Simulation summary

We ran HSE06 on neutral V_Fe in ferropseudobrookite (ferrous dititanate) (48-atom cell, from the pure elements) (remark: doubtful: it includes the strain energy of another functional's geometry) and found that its defect formation energy is 2.62 eV.
We ran PBEsol on neutral V_Na in NaSr₃RuO₆ (R3̄c) (44-atom cell, from the pure elements) (remark: not the ground state; doubtful: two programs disagree under PBEsol) and found that its defect formation energy is 2.65 eV.
When neutral Osᵢ in BaOsFeO₆ (P312) (27-atom cell, from the pure elements) is calculated with r2SCAN+rVV10 (remark: doubtful: it includes the strain energy of another functional's geometry), the defect formation energy is 0.58 eV.
When neutral V_Rh (site 1 of 2) in Rh₂Pt (Pnma) (24-atom cell, Rh-rich) is calculated with r2SCAN+SOC (remark: doubtful: it includes the strain energy of another functional's geometry), the defect formation energy is 1.32 eV.
When a neutral Zr vacancy in Zr2TiGeO8 (C222) (48-atom cell, from the pure elements) is calculated with MACE-MPA-0 (machine-learned potential), the defect formation energy is 13.34 eV.
When neutral Hᵢ in Ta₆W₅Ru (Immm) (24-atom cell, from the pure elements) is calculated with PBEsol (remark: doubtful: it relaxed to a cell whose proportions differ from the given one's by over 8%), the defect formation energy is 0.05 eV.
We ran PET-OMat-S (machine-learned potential) on neutral V_Nd in NdNi₂B₂C (I4/mmm) (30-atom cell, from the pure elements) and found that its defect formation energy is 4.23 eV.
When neutral V_Te (site 1 of 2) in La₆GeP₂Te₃ (P1̄) (36-atom cell, from the pure elements) is calculated with PET-MAD-S 1.6 (machine-learned potential), the defect formation energy is 4.42 eV.